Compound, Symmetry, Method, Volume [Å³ per atom]
InAu2Sb, Cm, SevenNet-l3i5 (machine-learned potential), 24.0
Ta2Nb2Cr3, P3m1, HISS, 15.1
Sc4CuAg5, "Cmmm, #65", SG4, 18.2
Mo3Rh, "Pm-3n, #223", r2SCAN, 15.3
Ba2ThAg2Se5, C2/m, HSE06, 29.3
SrYAuSe3, "P2_1/m, #11", HSE06, 26.1
AuAlSe2, I-42d, PBEsol, 23.8
ordered Cs2Te2.5Se0.5, "Cm, #8", r2SCAN, 46.5